At the r2SCAN+rVV10 level, the reaction Si-H + HBr → Si-Br + H2 of one molecule with one Si-H bond in hydrogenated amorphous silicon-carbon alloy (a-SiC:H) with 42 at.% H (model composition Si40C44H60) (at one 1.49 Å bond picked for a low transition state, with the attacked Si bonded to 1 H and 3 C, and the leaving H to 1 Si, with the molecule beside it, before it reacts) (remark: the glass is a bond-switching model) shows a Bader charge on the attacked Si atom of 2.72 e, a q_Bader(leaving H) of -0.65 e, a net Bader charge on the reacting molecule's Br of -0.23 e and a Bader effective charge of the H atom that undergoes transfer of 0.20 e.